DFT-PBEsol predicts that the band of the bend of OH bonded to Si (mixed with the Si-O stretch of OH bonded to Si; motion of the slab's own bonds; 5 modes per cell) at the reacting site after the step O-H* + HfCl4 → O-HfCl3* + HCl on OH-terminated Si(111) (one OH per surface Si atom) (cell covering 1.2 square nanometres) (remark: not checked against measurements; an idealized termination; the product may have lower forms; rough, from few k-points) has a total in-plane IR intensity per cell (both components added) of 360 km/mol. DFT-PBEsol gives the band of the Si-O stretch of O bonded to Hf and Si (mixed with the antisymmetric Hf-O stretch of O bonded to Hf and Si; the lower in wavenumber of 2 such; one mode per cell) at the reacting site after the step Hf-O-H* + SiMe3(NMe2) → Hf-O-SiMe3* + HNMe2 (earlier: HfCl4 binds at O-H and loses Cl as HCl, then H2O replaces the grafted group's Cl with OH, releasing HCl (three times)) on hydroxylated α-cristobalite SiO2(101) (single silanols, 4.9 OH/nm²) (cell covering 1.6 square nanometres) (remark: not checked against measurements; another conformer than in r2SCAN+rVV10; a dipole slope is far from the other methods'; the product may have lower forms) an out-of-plane IR intensity per cell of 630 km/mol.